First-principles data

compound  case  method  strain energy per atom [meV atom⁻¹]  tension-positive uniaxial stress [GPa]
rutile SnO2  -1.5% [001] uniaxial strain  rigid-ion Morse (force field)  3.035  -5.405